Calculated properties

With HSE06 hybrid DFT, we obtain for Gd2Cl7 (P1) a calculated band gap E_g of 2.24 eV.
Calculations on NdAuBi2 (P4/nmm) with r2SCAN+rVV10 (remark: 4f levels left out) yield a calculated band gap E_g of 0.00 eV.